DFT results

Within r2SCAN, Al8Fe5 (I-43m) is found to have a mass per unit volume of 4.82 g/cm^3, an energy relative to competing phases of 44 meV per atom, a crystal binding energy relative to isolated atoms of 4.22 eV per atom and a density of states at the Fermi level of 0.39 per eV per atom.
BrIn5Se5 (Pmn21) was studied in HSE06, where its computed Eg^dir equals 1.32 eV.
AsGeW (110) (C2/m) was studied in PBEsol, where its surface energy per unit area equals 1.7 J/m2.
In2AlP3 (I-4m2) was studied in PBEsol, with the gap widened to HSE06's, where its optical dielectric constant ε∞ with the gap opened to match HSE06 equals 8.8 and its static permittivity εs (HSE06-corrected band gap) equals 11.5.
Within r2SCAN, ε-Fe2N-type CW2 is found to have an energy width of the hyperbolic regime of 0.00 eV, a C* value in CIELAB colour space of 1, a CIE L* of 77, an a* (+ red, − green) of 0.00, a b* color value (+ yellow, − blue) of 1 and a smallest principal value of ħω_p of 5.02 eV.
ordered CdSn0.5Si0.5P2 (I-4) was studied in r²SCAN+rVV10, where its lattice thermal conductivity along the a axis at 300 K from the Boltzmann transport equation with r2SCAN equals 12.53 W/(m·K), its κL along b at 300 K (r2SCAN, phonon BTE) equals 12.53 W/(m·K), its lattice thermal conductivity along the c axis at 300 K (BTE, r2SCAN) equals 10.66 W/(m·K), its MFP below which phonons contribute 50% of κ_lat at 300 K (r²SCAN, BTE) equals 417.7 nm, its average lattice thermal conductivity κL at 300 K without isotope scattering (Boltzmann transport equation, r2SCAN) equals 12.27 W/(m·K) and its r2SCAN BTE 4ph share of heat-carrying phonon scattering at T = 300 K equals 12.7 %.
Within r2SCAN, Mg2O4Zr (100) (C2/m) is found to have a surface energy per unit area of 0.8 J/m2.
Within r2SCAN, C5NbZr4 (I4/mmm) is found to have a root-mean-square band velocity at EF of 6.59 10⁵ m/s, a Drude plasma frequency for E ∥ a of 4.17 eV, a plasma frequency for light polarized along b of 4.17 eV and a c-axis plasma energy ħω_p of 4.50 eV.
Sc2CuAl2 (C2/m) was studied in r2SCAN, where its mass per unit volume equals 3.70 g/cm^3, its energy relative to competing phases equals 70 meV per atom, its crystal binding energy relative to isolated atoms equals 4.24 eV per atom and its density of states at the Fermi level equals 0.62 per eV per atom.
The (312) surface of ZnCl2 (I-42d) was studied in r²SCAN+rVV10, where its surface energy per unit area equals 0.5 J/m2.
NiSbAs (Pmn21) (element: Sb) was studied in PBEsol, harmonic, where its PBEsol rms displacement of Sb along one axis at 298 K equals 0.0801 Å.
open-framework Si (Si24) was studied in r2SCAN, where its shear elastic modulus equals 52 GPa and its E-modulus equals 130 GPa. When Si (Fd-3m) is measured, the Young's modulus is 163 GPa. When Si (diamond, Fd-3m) is measured, the shear modulus is 67 GPa (298 K, in the (111) plane).
Within r2SCAN, Mg3In (R-3m) is found to have a ΔHf of -0.1 eV per atom.
Within PBE0, YAlO3 (Pnma) is found to have a computed Eg^dir of 8.22 eV, a computed band gap including spin-orbit coupling of 8.18 eV, a mass per unit volume of 5.37 g/cm^3 and an energy relative to competing phases of 6 meV per atom. In experiments on it, the density is 5.37 g/cm³ (298 K, Ce-activated).
Lu2O7Ru2 (Fd-3m) was studied in r2SCAN, where its mass per unit volume equals 8.69 g/cm^3, its energy relative to competing phases equals -16 meV per atom and its crystal binding energy relative to isolated atoms equals 6.16 eV per atom.
Within strained cells' stresses (r²SCAN), AlGa2N3 (Imm2) is found to have a longitudinal modulus M passed to AMSET of 359 GPa.